{"compound": "CaTiN₂", "space_group": "Pmmn", "method": "r2SCAN", "Vzz(Ca) [×10²¹ V/m²]": -0.64, "ηQ(Ca)": 0.12, "Ca quadrupolar coupling constant CQ (absolute value) [MHz]": 0.630, "max. NQR freq. (Ca) [MHz]": 0.135, "Vzz(Ti) [×10²¹ V/m²]": 1.76, "ηQ(Ti)": 0.68}
{"compound": "FrZnBi", "space_group": "P-6m2", "method": "r2SCAN+rVV10", "Vzz(Fr) [×10²¹ V/m²]": -23.0, "ηQ(Fr)": 0.00, "Vzz(Zn) [×10²¹ V/m²]": 9.79, "ηQ(Zn)": 0.00, "Zn quadrupolar coupling constant CQ (absolute value) [MHz]": 28.9, "max. NQR freq. (Zn) [MHz]": 8.67}
{"compound": "BiAlO₃", "space_group": "Pmc2₁", "method": "r2SCAN", "Vzz(Bi) [×10²¹ V/m²]": -35.0, "ηQ(Bi)": 0.53, "Bi quadrupolar coupling constant CQ (absolute value) [MHz]": 357, "max. NQR freq. (Bi) [MHz]": 58.2, "Vzz(Al) [×10²¹ V/m²]": 1.30, "ηQ(Al)": 0.05}
{"compound": "Co3NiP2", "space_group": "Pmc21", "method": "r2SCAN", "Vzz(Ni) [×10²¹ V/m²]": -3.33, "ηQ(Ni)": 0.54, "Ni quadrupolar coupling constant CQ (absolute value) [MHz]": 13.0, "max. NQR freq. (Ni) [MHz]": 6.83}
{"compound": "zirconium diantimonide", "space_group": "I4/mcm", "method": "r2SCAN", "Vzz(Zr) [×10²¹ V/m²]": -3.66, "ηQ(Zr)": 0.00, "Zr quadrupolar coupling constant CQ (absolute value) [MHz]": 15.6, "max. NQR freq. (Zr) [MHz]": 4.68, "Vzz(Sb) [×10²¹ V/m²]": -19.5, "ηQ(Sb)": 0.81}
{"compound": "PaIO₆", "space_group": "R3̄", "method": "r2SCAN", "Vzz(O) [×10²¹ V/m²]": 14.5, "ηQ(O)": 0.04, "O quadrupolar coupling constant CQ (absolute value) [MHz]": 8.96, "max. NQR freq. (O) [MHz]": 2.69}
{"compound": "Ba₂In₃Al₅", "space_group": "P4̄m2", "method": "r2SCAN", "Vzz(Ba) [×10²¹ V/m²]": 3.12, "ηQ(Ba)": 0.14, "Ba quadrupolar coupling constant CQ (absolute value) [MHz]": 17.8, "max. NQR freq. (Ba) [MHz]": 8.94}
{"compound": "BaCaBiBr", "space_group": "R3̄m", "method": "r2SCAN+rVV10", "Vzz(Br) [×10²¹ V/m²]": 0.55, "ηQ(Br)": 0.00, "Br quadrupolar coupling constant CQ (absolute value) [MHz]": 4.10, "max. NQR freq. (Br) [MHz]": 2.05}
{"compound": "K₃NdAs₂S₈", "space_group": "C2/c", "method": "r2SCAN+rVV10", "Vzz(As) [×10²¹ V/m²]": -4.31, "ηQ(As)": 0.21, "As quadrupolar coupling constant CQ (absolute value) [MHz]": 32.4, "max. NQR freq. (As) [MHz]": 16.3}
{"compound": "TiTeSe4", "space_group": "C2/m", "method": "r2SCAN+rVV10", "Vzz(Ti) [×10²¹ V/m²]": -1.24, "ηQ(Ti)": 0.56, "Ti quadrupolar coupling constant CQ (absolute value) [MHz]": 7.40, "max. NQR freq. (Ti) [MHz]": 1.53, "Vzz(Te) [×10²¹ V/m²]": 7.15, "ηQ(Te)": 0.02}
{"compound": "Li₃Cr₂UTe₆", "space_group": "C2/m", "method": "r2SCAN+rVV10", "Vzz(Cr) [×10²¹ V/m²]": -0.47, "ηQ(Cr)": 0.05, "Cr quadrupolar coupling constant CQ (absolute value) [MHz]": 1.69, "max. NQR freq. (Cr) [MHz]": 0.844}
{"compound": "CaAgBi", "space_group": "P6₃mc", "method": "r2SCAN+rVV10", "Vzz(Ca) [×10²¹ V/m²]": 0.48, "ηQ(Ca)": 0.00, "Ca quadrupolar coupling constant CQ (absolute value) [MHz]": 0.478, "max. NQR freq. (Ca) [MHz]": 0.102, "Vzz(Ag) [×10²¹ V/m²]": 2.18, "ηQ(Ag)": 0.00}
{"compound": "Ca₂AlGeAs", "space_group": "P2₁/m", "method": "r2SCAN", "Vzz(Al) [×10²¹ V/m²]": 0.63, "ηQ(Al)": 0.68, "Al quadrupolar coupling constant CQ (absolute value) [MHz]": 2.23, "max. NQR freq. (Al) [MHz]": 0.623, "Vzz(Ge) [×10²¹ V/m²]": 2.97, "ηQ(Ge)": 0.55}
{"compound": "Ti₅Sn₃N", "space_group": "P6₃/mcm", "method": "r2SCAN", "Vzz(Sn) [×10²¹ V/m²]": -17.6, "ηQ(Sn)": 0.59, "Vzz(N) [×10²¹ V/m²]": -1.13, "ηQ(N)": 0.00, "N quadrupolar coupling constant CQ (absolute value) [MHz]": 0.561, "max. NQR freq. (N) [MHz]": 0.421}
{"compound": "CaAgZn₁₀", "space_group": "Pmmm", "method": "r2SCAN", "Vzz(Ca) [×10²¹ V/m²]": 0.88, "ηQ(Ca)": 0.33, "Ca quadrupolar coupling constant CQ (absolute value) [MHz]": 0.868, "max. NQR freq. (Ca) [MHz]": 0.184, "Vzz(Ag) [×10²¹ V/m²]": 3.29, "ηQ(Ag)": 0.09}
{"compound": "Tl₃YSb₂Te₆", "space_group": "C2/m", "method": "r2SCAN+rVV10", "Vzz(Y) [×10²¹ V/m²]": 1.21, "ηQ(Y)": 0.52, "Vzz(Sb) [×10²¹ V/m²]": -2.45, "ηQ(Sb)": 0.15, "Sb quadrupolar coupling constant CQ (absolute value) [MHz]": 32.1, "max. NQR freq. (Sb) [MHz]": 9.60}
{"compound": "TaSbF₁₀", "space_group": "P1̄", "method": "r2SCAN+rVV10", "Vzz(Ta) [×10²¹ V/m²]": -33.5, "ηQ(Ta)": 0.41, "Ta quadrupolar coupling constant CQ (absolute value) [MHz]": 2565, "max. NQR freq. (Ta) [MHz]": 540, "Vzz(Sb) [×10²¹ V/m²]": -10.6, "ηQ(Sb)": 0.75}
{"compound": "Ag₂Sc₂USe₆", "space_group": "C2/m", "method": "r2SCAN+rVV10", "Vzz(Ag) [×10²¹ V/m²]": -6.53, "ηQ(Ag)": 0.63, "Vzz(Sc) [×10²¹ V/m²]": 0.70, "ηQ(Sc)": 0.12, "Sc quadrupolar coupling constant CQ (absolute value) [MHz]": 3.70, "max. NQR freq. (Sc) [MHz]": 0.792}
{"compound": "KCaF3", "space_group": "Pm-3m", "method": "r2SCAN", "Vzz(K) [×10²¹ V/m²]": 0.00, "Vzz(Ca) [×10²¹ V/m²]": 0.00, "Vzz(F) [×10²¹ V/m²]": -0.30, "ηQ(F)": 0.00}
{"compound": "ZrMnIn5", "space_group": "P4/mmm", "method": "r2SCAN", "Vzz(Zr) [×10²¹ V/m²]": -1.64, "ηQ(Zr)": 0.00, "Zr quadrupolar coupling constant CQ (absolute value) [MHz]": 6.97, "max. NQR freq. (Zr) [MHz]": 2.09, "Vzz(Mn) [×10²¹ V/m²]": 0.99, "ηQ(Mn)": 0.00}
{"compound": "CaSc₅In₃", "space_group": "P6₃/mcm", "method": "r2SCAN", "Vzz(Ca) [×10²¹ V/m²]": 0.15, "ηQ(Ca)": 0.00, "Ca quadrupolar coupling constant CQ (absolute value) [MHz]": 0.147, "max. NQR freq. (Ca) [MHz]": 0.032, "Vzz(In) [×10²¹ V/m²]": -4.38, "ηQ(In)": 0.98}
{"compound": "CeCdTl", "space_group": "P6₃/mmc", "method": "r2SCAN", "Vzz(Cd) [×10²¹ V/m²]": 8.96, "ηQ(Cd)": 0.02, "Vzz(Tl) [×10²¹ V/m²]": 12.6, "ηQ(Tl)": 0.00}
{"compound": "K₂U₇O₂₂", "space_group": "Pbam", "method": "r2SCAN", "Vzz(K) [×10²¹ V/m²]": -0.26, "ηQ(K)": 0.70, "K quadrupolar coupling constant CQ (absolute value) [MHz]": 0.382, "max. NQR freq. (K) [MHz]": 0.206}
{"compound": "Tl₄HgU₃O₁₂", "space_group": "Im3̄m", "method": "r2SCAN", "Vzz(Tl) [×10²¹ V/m²]": 3.45, "ηQ(Tl)": 0.00, "Vzz(Hg) [×10²¹ V/m²]": 0.00, "Vzz(U) [×10²¹ V/m²]": 33.7, "ηQ(U)": 0.00}